Compound & Space group & System & Method & Remark & Result \\
\hline
FOSm & Pnma, orthorhombic & 300 K & r²SCAN & - & lattice thermal conductivity 2.2 W/(m K); isotopically pure lattice thermal conductivity 2.2 W/(m K); lattice thermal conductivity in 100 nm grains 1.9 W/(m K); lattice thermal diffusivity 0.84 mm²/s; isochoric heat capacity 2.65 MJ/(m³ K); heat capacity weighted anharmonic linewidth percent of frequency 4.1 \\
Li4NCl & R-3m & at 300 K & r²SCAN & - & median free path (heat carriers) 7.3 nm; median speed (heat carriers) 3.8 km/s; median lifetime (heat carriers) 2.1 ps \\
AsO5P & P2_12_12_1, orthorhombic & - & r²SCAN & - & electronic permittivity 3.08; ionic permittivity 4.80; refractive index 1.76; birefringence 0.057; reflectance below the gap 0.075; electronic polarisability 7.71 Å³ per formula unit \\
ZnIn2Te2Se2 & C2 & at 300 K & r2SCAN+rVV10 & - & median free path (heat carriers) 66 nm; median speed (heat carriers) 1.6 km/s; median lifetime (heat carriers) 36 ps \\
LaScO2S & P4mm & - & r²SCAN & signs depend on the cell's orientation & Pockels coefficient (r33) -5.73 pm/V; Pockels coefficient (r51) 4.53 pm/V; Pockels coefficient (r13) 3.84 pm/V \\
F4FeZn & Cmmm, orthorhombic & - & r2SCAN+U & - & mean phonon frequency (Zn) 187 cm-1; mean phonon frequency (Fe) 220 cm-1; mean phonon frequency (F) 283 cm-1 \\
NdO2Rb & R-3m, rhombohedral & 300 K & r²SCAN & - & lattice thermal conductivity within one 100 nm grain (a) 5.5 W/(m K); lattice thermal conductivity within one 100 nm grain (b) 5.5 W/(m K); lattice thermal conductivity within one 100 nm grain (c) 2.2 W/(m K) \\
N2YZr & R-3m, rhombohedral & - & r²SCAN & without LO-TO splitting & top optical phonon 542 cm⁻¹ \\
BaBiO6Sb & P-31c, trigonal & 300 K & r²SCAN & - & lattice thermal conductivity 4.9 W/(m K); isotopically pure lattice thermal conductivity 4.9 W/(m K); lattice thermal conductivity in 100 nm grains 3.5 W/(m K); lattice thermal diffusivity 2.5 mm²/s; isochoric heat capacity 1.94 MJ/(m³ K); heat capacity weighted anharmonic linewidth percent of frequency 1.2 \\
Ti2Se9 & P-1 & - & r2SCAN and r2SCAN+rVV10 & - & static permittivity 15.8 \\
Sr4Fe3MoO12 & P4/mmm & - & HSE & - & electronic permittivity 6.77; refractive index 2.60; birefringence 0.373; reflectance below the gap 0.198; electronic polarisability 37.9 Å³ per formula unit \\
Ba3GeO5 & R3m, rhombohedral & - & r²SCAN & has imaginary modes; without LO-TO splitting & top optical phonon 763 cm⁻¹ \\
N4SrTa2 & Cmcm, orthorhombic & - & r²SCAN & has imaginary modes; without LO-TO splitting & top optical phonon 866 cm⁻¹ \\
Ba3Sn2O7 & I4/mmm & - & r²SCAN & - & rms displacement along one axis at 0 K (Ba) 0.035 Å; rms displacement along one axis at 0 K (Sn) 0.029 Å; rms displacement along one axis at 0 K (O) 0.061 Å \\
KY2CuS4 & Cmcm & - & r²SCAN & - & highest phonon frequency 341 cm-1; highest longitudinal phonon frequency at gamma 341 cm-1; mean phonon frequency 183 cm-1; Debye temperature of the mean phonon frequency 351 K; widest phonon gap 12 cm-1; zero point energy 34.1 meV/atom \\
ordered W0.5Mo0.5SeS & P-3m1, trigonal & - & r2SCAN+rVV10 & - & energy of formation -0.82 eV per atom \\